DFT results

compound & space group & case & method & remark & result \\
\hline
(100) Cs$_{2}$NbSeCl$_{5}$ surface & I4mm & t$_{film}$ = 10.9 Å & PET-OMAD-S+D3(BJ) (machine-learned potential) & - & surface energy per unit area 0.27 J/m^2 \\
Mg3WPt12 & P4/mmm & Sn substituting for Mg (site 1 of 2), 1 in 6 & r²SCAN+rVV10 & - & density of electronic states g(E) within roughly 0.4 eV on either side of the Fermi level 0.592 states/eV per atom \\
ordered Ta$_{1.75}$Nb$_{0.25}$C & P3m1 & neutral native Nb interstitial (Nb$_\text{i}$), 48-atom simulation cell, with respect to the elemental phases & GAM & doubtful: it includes the strain energy of another functional's geometry & defect formation energy 8.95 eV \\
RuNi3InSi7 & P1 & close pair & r²SCAN & doubtful: it includes the strain energy of another functional's geometry & pair interaction energy (negative = attractive) -0.242 eV \\
UNi$_{2}$As$_{2}$ & P4/nmm & - & PBEsol & - & unit-cell edge length a 4.133 Å; c lattice constant 9.027 Å; volumetric mass density 10.88 g/cc; mean nearest-neighbour distance 2.458 Å; minimum interatomic distance 2.274 Å \\
Sc3Cu & Immm & (010) surface, 9.5 Å film & LDA & doubtful: it includes the strain energy of another functional's geometry & surface energy per unit area 1.29 J/m^2 \\
ordered Sn$_{0.125}$Si$_{0.875}$ & P2$_{1}$/m & substitutional Ga on the Sn site (Ga$_\text{Sn}$), 1 in every 8 substituted & mBEEF & - & density of electronic states g(E) within roughly 0.4 eV on either side of the Fermi level 0.107 states/eV per atom \\
(100) Ag$_{3}$Cu$_{4}$ surface & I4/mmm & t$_{film}$ = 4.2 Å & r²SCAN & - & surface energy per unit area 1.39 J/m^2 \\
Pd$_{3}$CuIn$_{2}$ & P4/mmm & - & HSE06 & - & calculated E$_{g}$ 0.00 eV \\
KNbO3 & P4mm & Eu substituting for K, 25% Eu & PBEsol+SOC & doubtful & total spin magnetic moment of the cell 6.502 μ_B; largest atomic spin magnetic moment 6.431 μ_B; highest atom-resolved orbital moment m$_{L}$ in absolute value 0.516 μ_B \\
rubidium cobalt trifluoride (RbCoF$_{3}$) & P4/mmm & substitutional Cu on the Co site (Cu$_\text{Co}$), 1 in every 6 substituted & r²SCAN & - & electron spin polarization in an energy window around E$_{F}$ 6.46 %; total spin magnetic moment of the cell 2.463 μ_B; largest atomic spin magnetic moment 2.825 μ_B \\
ZrTiSn & - & (001) film, about 8 Å thick (on the ordered crystal's own axes), with Ga for the outermost Sn & LDA & - & calculated E$_{g}$ 0.00 eV \\
(100) NbPd$_{2}$ surface & I4/mmm & t$_{film}$ = 5.0 Å & r²SCAN+D3(BJ) & - & E$_{vac}$ − E$_{F}$ 4.27 eV \\
SrAg$_{6}$F$_{8}$ & R$\bar{3}$ & substitutional S on the F site (S$_\text{F}$) (7-fold site), 1 in every 16 substituted & LDA & doubtful & total spin magnetic moment of the cell 0.468 μ_B; largest atomic spin magnetic moment 0.055 μ_B \\
(110) ScVFe$_{2}$ surface & P4/mmm & t$_{film}$ = 4.1 Å & PBEsol & doubtful & net spin moment 0.38 μB per atom \\
(10$\bar{1}$0) TiPd$_{2}$In surface & P6$_{3}$/mmc & t$_{film}$ = 11.4 Å & LDA & - & density of electronic states g(E) within roughly 0.2 eV on either side of the Fermi level 0.762 states/eV per atom \\